Computed values

- Be₂N₄VY (No. 121), temperature: 300: Boltzmann equation in r²SCAN mean width of the phonons, as a share of their frequency, at 300 K by the Boltzmann equation in r2SCAN 9.71 %
- Cs₄Ga₂HgSiTe₈ (No. 9), temperature: 300: Boltzmann equation in r²SCAN mean width of the phonons, as a share of their frequency, at 300 K by the Boltzmann equation in r2SCAN 9.29 %
- F₄Tc (No. 139), temperature: 300: Boltzmann equation in r²SCAN+rVV10 mean width of the phonons, as a share of their frequency, at 300 K by the Boltzmann equation in r2SCAN 2.52 %, share of the lattice thermal conductivity that is tunnelling between modes at 300 K by the Boltzmann equation in r2SCAN 4.40 %
- Al₅O₁₂Sc₃ (No. 230): Boltzmann equation in r²SCAN mean width of the phonons, as a share of their frequency, at 300 K by the Boltzmann equation in r2SCAN 2.58 %
- BrI₂NaSr (No. 62), temperature: 300: Boltzmann equation in r²SCAN mean width of the phonons, as a share of their frequency, at 300 K by the Boltzmann equation in r2SCAN 11.90 %
- 3R-CuFeO₂, temperature: 300: Boltzmann equation in r²SCAN+rVV10 mean width of the phonons, as a share of their frequency, at 300 K by the Boltzmann equation in r2SCAN 2.44 %, share of the lattice thermal conductivity that is tunnelling between modes at 300 K by the Boltzmann equation in r2SCAN 1.23 %
- OV (No. 59), temperature: 300, grain: 20: Boltzmann equation in r²SCAN mean width of the phonons, as a share of their frequency, at 300 K by the Boltzmann equation in r2SCAN 0.68 %, share of the lattice thermal conductivity that is tunnelling between modes at 300 K by the Boltzmann equation in r2SCAN 0.32 %
- K3LiGeO4 (Pbca), temperature: 300: Boltzmann equation in r²SCAN mean width of the phonons, as a share of their frequency, at 300 K by the Boltzmann equation in r2SCAN 10.40 %